## rhombohedral Sr3P2O8(01-12) on orthorhombic Ba2ZnSb2(110), lattice match 2
r2SCAN+rVV10 results
separation work: 0.604 J/m2
smallest cross-interface atomic separation: 2.53 Å
interface dipole Δ: -0.133 eV

## GaAs0.25P0.75/AlAs0.875P0.125 on GaAs(001)
HSE06+SOC results
conduction band discontinuity ΔEc (positive if higher in the second layer): -0.102 eV
valence band discontinuity ΔEv (positive if higher in the first layer): 0.426 eV
theoretical energy gap of the first layer: 1.65 eV
theoretical energy gap of the second layer: 1.97 eV

## vertical GaSe/BiClTe heterostructure of monolayers
r2SCAN+rVV10 results
interlayer binding energy: 11.5 meV/Å²
vertical distance between the layers: 3.69 Å
interface dipole Δ: -0.0184 eV

## a-ZrO2–LuW interface
r2SCAN with HSE06 band edges results
remark: a learned potential made the glass; doubtful
ΦBp: 4.37 eV